DFT results

According to RPBE//rev-vdW-DF2, the reaction AlH2(CH3)* → AlH(CH3)* + H* on Al/Sc-terminated Al3Sc(111) (remark: the top lies below the separated reactants or products) has an Ea from the adsorbed reactant of -0.01 eV and an ETS relative to the gas-phase reactant of -1.42 eV.
At the optB88-vdW//rev-vdW-DF2 level, the reaction AlH2(CH3CH(CH3)O)* → AlH2* + CH3CH(CH3)O* on Al-terminated γ-TiAl(110) (remark: the same calculation in rev-vdW-DF2 missed its lab check) shows an Ea from the adsorbed reactant of 0.55 eV and an ETS relative to the gas-phase reactant of -1.84 eV.
According to r²SCAN+rVV10//rev-vdW-DF2, splitting of CH₂CCHCCH* into CH₂CCHC* + CH* on the mixed nickel/silicon-terminated NiSi(111) surface (remark: the same calculation in rev-vdW-DF2 missed its lab check; the saddle has no imaginary mode on a rigid slab; a much lower path may exist) has an Ea from the adsorbed reactant of 2.06 eV and an ETS relative to the gas-phase reactant of -2.81 eV.
At the RPBE//rev-vdW-DF2 level, the reaction CH3N(CH)CH2* → CH3N(C)CH2* + H* on Mo(110) shows an Ea from the adsorbed reactant of 0.53 eV.
At the RPBE//rev-vdW-DF2 level, the decomposition of adsorbed Al(CH₃CH(CH₂)CH₃)3Cl to adsorbed Al(CH₃CH(CH₂)CH₃)3 and adsorbed Cl on RhAl(110) terminated by both Al and Rh (remark: the barrier may be too low, as DFT didn't follow the whole path) shows an Ea from the adsorbed reactant of 0.30 eV.
At the r²SCAN+rVV10//rev-vdW-DF2 level, splitting of Rh(CH₂CHCH)(CO)₂* into co-products Rh(CO)₂* and CH₂CHCH* on the (211) face of rhodium (remark: the same calculation in rev-vdW-DF2 missed its lab check; the slab's lower magnetic state isn't used) shows an Ea from the adsorbed reactant of 0.27 eV.
According to optB88-vdW//rev-vdW-DF2, conversion of the ring species cyclo[C(CH₂CH₃)CH₂CH₂CH₂CH]* to cyclo[C(CH₂CH₃)CH₂CH₂CHCH]* with release of H* onto Ru(0001) (remark: the same calculation in rev-vdW-DF2 missed its lab check) has an Ea from the adsorbed reactant of 0.30 eV and an ETS relative to the gas-phase reactant of -1.19 eV.
According to optB88-vdW//rev-vdW-DF2, the reaction Al(N(CH3)2)(Cp)* → Al(Cp)* + N(CH3)2* on Al/Ni-terminated NiAl(110) (remark: the same calculation in rev-vdW-DF2 missed its lab check) has an Ea from the adsorbed reactant of 0.72 eV.
At the rev-vdW-DF2 level, the reaction cyclo[CH2CHCHCHCHCH]* → CH2CHCHCHCHCH* on Cu(111) (remark: this method missed its lab check) shows an Ea from the adsorbed reactant of 1.76 eV.
At the r²SCAN+rVV10//rev-vdW-DF2 level, the surface reaction Mo(HCl)NCl(ads) → MoNCl(ads) + HCl(ads) on Mo/N-terminated β-Mo₂N(001) (remark: the same calculation in rev-vdW-DF2 missed its lab check) shows an Ea from the adsorbed reactant of 0.37 eV.
At the r²SCAN+rVV10//rev-vdW-DF2 level, H loss from Ta(NH₂)I₂* to give Ta(NH)I₂* and H* on the N-terminated (10-11) facet of epsilon-TaN (remark: the same calculation in rev-vdW-DF2 missed its lab check) shows an Ea from the adsorbed reactant of 0.65 eV.
At the optB88-vdW//rev-vdW-DF2 level, the elementary step HCO* + * → CO* + H* on TaSi₂(10-12) with Si termination (remark: the same calculation in rev-vdW-DF2 missed its lab check; the surface itself rearranges) shows an Ea from the adsorbed reactant of 0.86 eV.